We ran r²SCAN on Sc8Se7S5 in C2 and found that its hole conductivity effective mass (directional harmonic mean) is 0.395 mₑ, its Hill shear modulus is 37.80 GPa, its VRH-averaged elastic modulus E is 92.42 GPa, its frequency of the highest optical mode at Γ in the computed cell is 332.4 1/cm, its alloy formation enthalpy from the Fddd parent compounds Sc2S3 and Sc2Se3 is 7.959 meV atom⁻¹ and its Poisson's ratio (Hill) is 0.223.

We ran HSE06 on MnZnSe2 in P-4m2, #115 (remark: not the ground state) and found that its hole conductivity effective mass (directional harmonic mean) is 0.387 mₑ and its maximum site-projected spin moment is 4.526 μB.